Calculated properties

PBEsol predicts that Cl$_{Se}$-Mo$_{W}$ in 2H-WSe$_2$ (2H phase, experimental lattice parameters, +1 charge state, Cs symmetry) has an average Cl–W bond length over 2 bonds to the defect Cl of 2.443 Å.